1. ZrPtSi (Pnma), dilute B solute on Si's site: DFT (r2SCAN) heat of solution at saturation 1.09 eV, change of volume -6.6 Å³ per solute atom
2. hexagonal Hf5Al3N (P6_3/mcm), isolated Co impurity: DFT (r2SCAN) (remark: it replaces Hf) heat of solution at saturation 0.62 eV, change of volume -12.8 Å³ per solute atom, solute moment 1.3 μB
3. WC-type MoN (P-6m2), dilute Mn solute: DFT (r2SCAN) (remark: it replaces Mo) heat of solution at saturation -0.48 eV, change of volume -0.8 Å³ per solute atom, solute moment 3.6 μB
4. θ-TaN (P-6m2), dilute Pd solute: DFT (r2SCAN) (remark: it replaces Ta) heat of solution at saturation 2.81 eV, change of volume 1.0 Å³ per solute atom
5. Zr6Co16Si7 G phase, isolated As impurity: DFT (r2SCAN) (remark: it replaces Si) heat of solution at saturation 0.53 eV, change of volume 1.9 Å³ per solute atom
6. C54 TiSi2 (Fddd), dilute W solute: DFT (r2SCAN) (remark: it replaces Ti) heat of solution at saturation -0.04 eV, change of volume -3.1 Å³ per solute atom
7. tetragonal DyRu2Si2 (I4/mmm), isolated Ga impurity: DFT (r2SCAN) (remark: it replaces Si) heat of solution at saturation 0.16 eV, change of volume 3.1 Å³ per solute atom
8. monoclinic Ni4Ge3Si (P2_1/m), isolated P impurity: DFT (r2SCAN) (remark: it replaces Si) heat of solution at saturation 0.07 eV, change of volume 0.0 Å³ per solute atom